C₂TaZr₃ (C2/m); OFR2; density of states within about 0.4 eV of the Fermi level: 0.578 states/eV per atom
Hf3C2Sb (P63/mmc); DFT (LDA); calculated band gap: 0.00 eV
MnMoOsZn (F4̄3m); MACE-MPA-0 (machine-learned potential); formation energy: 0.10 eV per atom
Fe5Pt4Ni (P4/mmm), +1.5% uniaxial strain along [001]; DFT-HSE06 (remark: doubtful: the cell isn't fully relaxed); volume: 13.7 Å³ per atom